Calculated properties

Within r²SCAN+rVV10, a gain peak (mostly the bend of OH bonded to Hf and Si) in the infrared difference spectrum (after less before, reacting groups only, field normal to the surface, 20 cm-1 line width) of the step Ge-O-H* + HfCl4 → Ge-O-HfCl3* + HCl (earlier: GeCl4 binds at O-H and loses Cl as HCl, then H2O replaces the grafted group's Cl with OH, releasing HCl (three times)) on α-cristobalite SiO2(101) with 4.9 single silanols per nm² (1.6 nm² cell) (remark: not checked against measurements; the product may have lower forms) is found to have a ΔI_IR gained per cell (equal-height single line) of 110 km/mol.